Q: What does r2SCAN give for AgCsF3 in Pm-3m, #221?
A: The magnetic moment is 0.00 μ_B/atom.

Q: What does PBE give for AgCl6MnRb2 in I4/mmm, #139?
A: The magnetic moment is 0.40 μ_B/atom.

Q: What does r2SCAN+rVV10 give for Br5ClPdTl2 in I4mm, #107?
A: The magnetic moment is 0.00 μ_B/atom.

Task: estimate the r2SCAN result for CuF6FeLi in Pc, #7 (remark: the magnetic order is undecided).
Answer: magnetic moment 0.44 μ_B/atom

Task: estimate the r2SCAN+U result for CsFeW2O8 in P-3m1.
Answer: magnetic moment 0.00 μ_B/atom

Task: estimate the HSE06 result for ThHfO4 in P-4m2.
Answer: magnetic moment 0.00 μ_B/atom

Q: What does r2SCAN+U give for Cl6CrW in P-31m, #162?
A: The magnetic moment is 0.00 μ_B/atom.

Q: What does r2SCAN give for Cu2Rh in I4/mmm, #139 (remark: the magnetic order is undecided)?
A: The magnetic moment is 0.21 μ_B/atom.

Q: What does r2SCAN+rVV10 give for CaMgP2Se6 in Pc?
A: The magnetic moment is 0.00 μ_B/atom.

Q: What does PBE give for InO6Sr2Ta in Fm-3m, #225?
A: The magnetic moment is 0.00 μ_B/atom.

Q: What does r2SCAN give for HfMnCo in Imma?
A: The magnetic moment is 1.18 μ_B/atom.

Q: What does r2SCAN give for DyGe6Mn6 in P6/mmm, #191 (remark: 4f moments left out)?
A: The magnetic moment is 0.00 μ_B/atom.